## amorphous indium gallium zinc oxide with an atomic ratio of In:Ga:Zn = 3:2:1, Ga atom (neighbours O at 1.82, 1.93, 2.00 and 2.15 Å; H at 1.62 Å; nearest metal In at 2.92 Å; 1.62 Å from the defect) at an O vacancy holding one H (charge +1; as H on metal; the missing O was bonded to 2 In, 1 Ga and 1 Zn; nearest metals Ga at 1.8 Å, Zn at 2.1 Å, In at 2.2 Å, In at 2.5 Å and In at 3.4 Å)
r²SCAN ΔSCF results
remark: not checked against measurements; a learned potential made the glass; without the cell's charged background, about 0.2 eV higher per unit of positive charge
Ga 2p binding energy relative to the average for gallium in the defect-free film: 0.07 eV

## amorphous oxide of Ga and Zn in the atomic ratio 5:1, Ga atom (neighbours O at 1.92, 1.98, 2.00, 2.01 and 2.06 Å; H at 1.64 Å; nearest metal Ga at 2.74 Å; 1.64 Å from the defect) at interstitial H (charge -1; as H on metal; nearest metals Ga at 1.6 Å, Ga at 1.7 Å, Ga at 2.8 Å, Ga at 3.0 Å and Ga at 3.1 Å)
r²SCAN ΔSCF results
remark: not checked against measurements; a learned potential made the glass; usually not the lowest form at this charge; without the cell's charged background, about 0.2 eV higher per unit of positive charge
Ga 2p binding energy relative to the average for gallium in the defect-free film: -0.55 eV

## (0001) GaN capped with HfO2, Ga atom (bonded to 4 N at 1.93 to 2.01 Å; 2.0 Å from the defect's centre; 1.5 Å into the GaN from the interface at the N face (000-1) of GaN) at an N dangling bond (backed by three Ga) (charge +1; 0.9 Å into the GaN from the interface at the N face (000-1) of GaN) in a stack
r²SCAN ΔSCF on HSE06 geometries results
remark: atoms' shifts narrowly missed their lab check; one small model of the interface; the defect has rebonded away from its first site
Ga 2p CLS vs. the mean BE in the defect-free GaN interior: 0.06 eV

## amorphous In-Ga-Zn oxide (In:Ga:Zn = 2:1:1), Ga atom (with a share of the trapped electrons; neighbours O at 1.85, 1.89 and 2.00 Å; nearest metal Ga at 2.56 Å; 1.57 Å from the defect) at an O vacancy (charge 0; the missing O was bonded to 1 In, 2 Ga and 1 Zn; nearest metals Ga at 1.6 Å, Ga at 1.6 Å, In at 2.2 Å, Zn at 2.4 Å and In at 3.7 Å)
HSE06 ΔSCF on r²SCAN geometries results
remark: not checked against measurements; a learned potential made the glass
Ga 2p binding energy relative to the average for gallium in the defect-free film: 0.04 eV

## amorphous indium gallium zinc oxide with an atomic ratio of In:Ga:Zn = 3:1:2, Ga atom (with a share of the trapped electrons; neighbours O at 1.90, 1.94 and 1.95 Å; nearest metal Zn at 2.49 Å; 1.61 Å from the defect) at an O vacancy with one H 3.6 Å away (charge -1; as H on metal; the missing O was bonded to 3 In and 1 Ga; the metals nearest to the vacant site are Zn at 1.5 Å, Ga at 1.6 Å, In at 2.5 Å, Zn at 2.8 Å and Zn at 3.5 Å)
LAK ΔSCF on r²SCAN geometries results
remark: not checked against measurements; a learned potential made the glass; it may ionize in a larger cell; metals trap two of the electrons, and in HSE06 such forms are almost never as stable as charge +1; without the cell's charged background, about 0.2 eV higher per unit of positive charge
Ga 2p binding energy relative to the average for gallium in the defect-free film: -0.51 eV

## amorphous oxide of In and Ga in the atomic ratio 1:2, Ga atom (neighbours O at 1.87, 1.89, 1.90, 1.91 and 2.34 Å; nearest metal Ga at 2.86 Å), pristine structure from quench run 5
LAK ΔSCF on r²SCAN geometries results
remark: not checked against measurements; a learned potential made the glass
Ga 2p binding energy relative to the average for gallium in the defect-free film: 0.15 eV

## glassy Ga2O3, Ga atom (with a share of the trapped electrons; neighbours O at 1.87, 1.91 and 1.91 Å; nearest metal Ga at 2.49 Å; 1.65 Å from the defect) at an O vacancy holding one H (charge -1; as H on metal; the missing O was bonded to 3 Ga; nearest metals Ga at 1.4 Å, Ga at 1.7 Å, Ga at 2.1 Å, Ga at 3.1 Å and Ga at 3.5 Å)
r²SCAN ΔSCF results
remark: not checked against measurements; a learned potential made the glass; metals trap two of the electrons; without the cell's charged background, about 0.2 eV higher per unit of positive charge
Ga 2p binding energy relative to the average for gallium in the defect-free film: -0.69 eV

## amorphous indium gallium zinc oxide with an atomic ratio of In:Ga:Zn = 3:1:1, Ga atom (neighbours O at 1.86, 1.88, 1.95, 1.97 and 2.12 Å; nearest metal In at 2.97 Å; 2.2 Å from the defect) at an O vacancy (charge +2; the missing O was bonded to 1 In and 2 Ga; nearest metals Ga at 2.1 Å, Ga at 2.2 Å, In at 2.8 Å, In at 3.4 Å and In at 3.5 Å)
HSE06 ΔSCF on r²SCAN geometries results
remark: not checked against measurements; a learned potential made the glass; without the cell's charged background, about 0.2 eV higher per unit of positive charge
Ga 2p binding energy relative to the average for gallium in the defect-free film: 0.10 eV